Calculated properties

shandite-type Pd3Pb2Se2 by TM => average DOS within approximately ±0.4 eV of the Fermi level 0.378 states/eV per atom
Ti5Co2 (P-1) by DFT-LDA => average DOS within approximately ±0.4 eV of the Fermi level 1.129 states/eV per atom
Co3GaC (Pm-3m), substitutional boron on the carbon site, 1 in every 7 substituted by r2SCAN meta-GGA => average DOS within approximately ±0.4 eV of the Fermi level 0.722 states/eV per atom
FeAl6 (Cmcm), Sn substituting for Al (site 1 of 3), 1 in 24 by r2SCAN-L => average DOS within approximately ±0.4 eV of the Fermi level 0.345 states/eV per atom